Calculated properties

r2SCAN meta-GGA run on low-density amorphous InGaZnO4 (5.53 g/cm³), Ga atom (bonded to 4 O; to 5 O without the defect; 2.48 Å from the defect) at an O vacancy (charge 0; the missing O was bonded to 2 In and 2 Ga; nearest metals Ga at 1.7 Å, In at 1.8 Å, In at 2.4 Å, Ga at 2.5 Å and In at 3.3 Å) (remark: not checked against measurements; a learned potential made the glass; with the core hole its sign may differ) finished: Ga 1s binding energy shift in the initial-state approximation, relative to the Ga mean in the pristine film = -0.15 eV, initial-state chemical shift of the Ga 1s XPS binding energy from the same atom's defect-free value = -0.19 eV